DFT results

With r2SCAN with spin–orbit coupling, we obtain for ZnInAlTe₄ [I4̄, No. 82] a spin-orbit split-off energy of 0.80 eV, a spin-orbit-induced spin splitting in the valence band of 0.00 meV, a VB spin-splitting coefficient α of 0.17 eV Å, a spin splitting of the conduction band of 0.00 meV and a spin-splitting coefficient α for conduction electrons of 0.21 eV Å.

With r2SCAN meta-GGA, we obtain for Rh₅AgIn₄ [P4/mmm, No. 123] a bare Drude plasma energy of 4.13 eV, a minimum Drude plasma frequency over polarization directions of 3.68 eV, an energy of the lowest plasmon mode of 12.00 eV, a Q_LSP (−ε′/ε″) at 633 nm of 0.13, a fraction of incident sunlight absorbed by an opaque specimen of 43 % and a VLT (10 nm film) of 28 %.

With r2SCAN meta-GGA, we obtain for CuSc2SeS3 [R-3m] a g(E_F) of 0.43 per eV per atom.

With r2SCAN meta-GGA, we obtain for Y₂Ir₄Ga₃Sn [P4̄m2, No. 115] a modulus of rigidity of 30.0 GPa, a Young modulus of 84.4 GPa, a Poisson's ratio of 0.41, a volumetric mass density of 11.3 g/cm3, a bulk modulus (K) of 148 GPa and an A_U of 0.74.